La<sub>2</sub>Zn<sub>4</sub>InSi<sub>3</sub> (No. 115) | r2SCAN | states at the Fermi level per eV per atom of its element (La 5d) 0.53 | states at the Fermi level per eV per atom of its element (La 4f) 0.13 | states at the Fermi level per eV per atom of its element (Zn 3d) 0.008 | states at the Fermi level per eV per atom of its element (In 5s) 0.038 | states at the Fermi level per eV per atom of its element (In 5p) 0.24 | states at the Fermi level per eV per atom of its element (Si 3p) 0.14
C<sub>22</sub>H<sub>20</sub>CuN<sub>4</sub>O<sub>6</sub> (No. 2) | r2SCAN+rVV10 | mean Bader basin volume (N) 13.9 Å³ | mean Bader basin volume (H) 6.0 Å³ | mean Bader basin volume (Cu) 12.1 Å³ | mean Bader basin volume (C) 9.5 Å³ | mean Bader basin volume (O) 15.8 Å³
SrAl2Te4 (I4/m) | r2SCAN+rVV10 | hole mass (in the ab plane) 1.2 m_e | hole mass (along c) 0.24 m_e
K<sub>3</sub>Cr<sub>3</sub>TiO<sub>8</sub> (No. 166) | r2SCAN+U | mean Bader charge (K) 0.84 e | mean Bader charge (Cr) 1.84 e | mean Bader charge (Ti) 2.35 e | mean Bader charge (O) -1.29 e
W<sub>6</sub>Mo<sub>5</sub>Cr (No. 2) | r2SCAN | electrons per atom (filled shells, W 5d) 4.9 | band centre from the Fermi level (filled shells, W 5d) -3.14 eV | electrons per atom (filled shells, Mo 4d) 5.2 | band centre from the Fermi level (filled shells, Mo 4d) -3.06 eV | electrons per atom (filled shells, Cr 3d) 5.1 | band centre from the Fermi level (filled shells, Cr 3d) -2.15 eV
KNa<sub>4</sub>SbO<sub>5</sub> (No. 12) | r2SCAN + spin-orbit coupling | r2SCAN gap with the coupling 1.92 eV
Mg<sub>4</sub>TeSe<sub>2</sub>S (No. 115) | r2SCAN+rVV10 | mean electron mass 0.25 m_e
Ca<sub>3</sub>La<sub>2</sub>Ru<sub>2</sub> (No. 12) | r2SCAN | absorption of a small sphere in water (400 to 700 nm) 20 μm²/μm³ | absorption of a small sphere in water (700 to 1350 nm) 5.5 μm²/μm³
C2H6O6S2Zn (Cc) | r2SCAN+rVV10 | computed least direct gap 4.32 eV
RhPdPtSn (Pmmm) | r2SCAN | volume 15.8 Å³/atom
YbNi<sub>2</sub>Sn (No. 225) | r2SCAN | electrons per atom (filled shells, Sn 5s) 1.2 | band centre from the Fermi level (filled shells, Sn 5s) -8.22 eV | electrons per atom (filled shells, Sn 5p) 2.9 | band centre from the Fermi level (filled shells, Sn 5p) -3.38 eV
La<sub>2</sub>Cu<sub>2</sub>Ga<sub>3</sub> (No. 63) | r2SCAN | width of hyperbolic range 0.00 eV | mean interband ε2 from 800 to 2500 nm 34
Y<sub>3</sub>Zn<sub>4</sub>Si<sub>4</sub> (No. 71) | r2SCAN | permittivity at 633 nm (ε1) 2.2 | permittivity at 633 nm (ε2) 21
CuSbTe<sub>2</sub> (No. 62) | r2SCAN+rVV10 | volume 28.6 Å³/atom
ScNb2Ga4 (I4/mmm) | r2SCAN | plasma frequency 3.53 eV | rms Fermi velocity 4.99 ×10⁵ m/s | resistivity times mean free path 20.4 ×10⁻¹⁶ Ω m² | lowest plasma frequency 3.45 eV | highest plasma frequency 3.69 eV | resistivity times mean free path along best axis 20.4 ×10⁻¹⁶ Ω m²
ZnBeSe<sub>2</sub> (No. 156) | r2SCAN | energy above hull 48 meV/atom | cohesive energy 3.43 eV/atom | density 4.83 g/cm³
CsLiSe (No. 129) | r2SCAN+rVV10 | mean electron mass 0.72 m_e
LaScRh (No. 129) | r2SCAN | interband ε2 (3 eV) 14 | interband ε2 (5 eV) 8.6
Ba<sub>3</sub>Ga<sub>4</sub>Al<sub>2</sub> (No. 12) | r2SCAN | interband ε2 (0.5 eV) 37 | interband ε2 (0.75 eV) 20 | interband ε2 (1 eV) 18 | interband ε2 (1.25 eV) 19 | interband ε2 (1.5 eV) 16 | interband ε2 (2 eV) 16
Ba<sub>2</sub>Ru<sub>3</sub>O<sub>8</sub> (No. 12) | r2SCAN | computed least direct gap 0.55 eV
Ag<sub>5</sub>GeTe<sub>6</sub> (No. 12) | r2SCAN+rVV10 | field gradient Vzz (Ge) 0.78 ×10²¹ V/m² | field gradient's asymmetry (Ge) 0.50 | quadrupole coupling size (Ge) 3.68 MHz | highest NQR line (Ge) 0.601 MHz
Ba<sub>5</sub>Ge<sub>2</sub>Br<sub>2</sub> (No. 64) | r2SCAN + spin-orbit coupling | valence spin splitting 0.00 meV | valence spin splitting coefficient α 0.00 eV Å | conduction spin splitting 0.00 meV | conduction spin splitting coefficient α 0.00 eV Å
Sc<sub>6</sub>Ga<sub>2</sub>ON (No. 225) | r2SCAN | mean Bader charge (Sc) 1.41 e | mean Bader charge (Ga) -2.37 e | mean Bader charge (O) -1.60 e | mean Bader charge (N) -2.11 e
SrTeO<sub>3</sub>·H<sub>2</sub>O (No. 14) | r2SCAN+rVV10 shifted to the HSE06 gap | onset of direct absorption at 1 per μm 5.21 eV | computed onset above band gap 0.01 eV | onset of direct absorption at 10 per μm 5.55 eV | direct absorption at 589 nm 0.00 per μm | efficiency of an ideal solar cell 0.5 μm thick by direct absorption 0.0 %